First-principles data

DFT (PBEsol) gives Mo_{W} in WCrMn4 (F-43m, no. 216) (on 1 of 4 sublattice sites) an average DOS within approximately ±0.4 eV of the Fermi level of 1.350 states/eV per atom.
r²SCAN+SOC predicts that Ti2ZnGa (P4/mmm, no. 123) has an average DOS within approximately ±0.4 eV of the Fermi level of 0.790 states/eV per atom.